Calculated properties

Ca2Pt2Cd in Immm, No. 71
functional: r2SCAN + spin-orbit coupling + Boltzmann transport
remark: the same calculation in r2SCAN missed its lab check
phonon-limited resistivity at 295 K (along a): 9.41 μΩ cm
phonon-limited resistivity at 295 K (along b): 13.8 μΩ cm
phonon-limited resistivity at 295 K (along c): 14.8 μΩ cm
phonon-limited resistivity at 295 K (averaged over directions): 12.2 μΩ cm

CaAu2 in Imma, No. 74
functional: r2SCAN + Boltzmann transport
remark: this method missed its lab check
phonon-limited resistivity at 295 K (along a): 9.82 μΩ cm
phonon-limited resistivity at 295 K (along b): 17.8 μΩ cm
phonon-limited resistivity at 295 K (along c): 12.1 μΩ cm
phonon-limited resistivity at 295 K (averaged over directions): 12.5 μΩ cm